| Formula | Space group | Functional | Remark | net spin moment [μB/atom] |
|---|---|---|---|---|
| W2NdO7 | I4/mmm | r2SCAN | 4f moments left out | 0.0 |